DFT results

crystal, space group, method, remark, net spin moment [μB/atom]
cubic thulium tin oxide Tm₂Sn₂O₇, Fd3̄m, r2SCAN meta-GGA, 4f moments left out, 0.00
hexagonal sodium tantalum oxide NaTaO₂, P6₃/mmc, r2SCAN meta-GGA, -, 0.00
cubic intermetallic HfRuGa₃, Pm3̄m, r2SCAN meta-GGA, -, 0.00
Li3BN2, P21/c, r2SCAN meta-GGA, -, 0.00
cubic LuIrPo, F4̄3m, r²SCAN+rVV10, -, 0.00
orthorhombic intermetallic ScNiSn, Pnma, r2SCAN meta-GGA, -, 0.00
rhombohedral ordered W₀.₅Mo₀.₅O₃, R3, r²SCAN+U, -, 0.00
cubic MgPo, F4̄3m, r²SCAN+rVV10, -, 0.00
hexagonal platinum boride PtB, P6₃/mmc, DFT (PBE), -, 0.00
tetragonal lithium magnesium hafnium silicide LiMgHf₂Si₂, P4̄m2, DFT (PBE), -, 0.00
orthorhombic intermetallic YNiGa₂, Cmcm, r2SCAN meta-GGA, -, 0.00
trigonal Cu₂Te₅I₂, P3̄m1, r²SCAN+rVV10, -, 0.00